compound, space group, functional, remark, "energy of dissociatively adsorbed NH₃ with adjacent fragments, using the r²SCAN functional [eV]"
Sc₂Nb₂N₅H(30-1) surface, C2, r2SCAN, "on (30−1), N next to Sc, H to N", -1.03